{"formula": "baddeleyite-type hafnium dioxide", "case": "V_O-Mg_Hf associate, charge +1, spin 1/2, on the O site with 3 Hf at a mean 2.08 Å, about C1 symmetry, nucleus: Hf with 7 O at 2.04 to 2.26 Å, 4.62 Å from the atom with the most spin", "xc": "HSE06", "remark": "this charge is never the stable one; the isotropic part lacks core polarization", "¹⁷⁷Hf principal hyperfine coupling constant (smallest in magnitude) [MHz]": 1.85, "principal component of A(¹⁷⁷Hf) with the second-largest magnitude [MHz]": 1.88, "¹⁷⁷Hf principal hyperfine coupling constant (largest in magnitude) [MHz]": 4.76}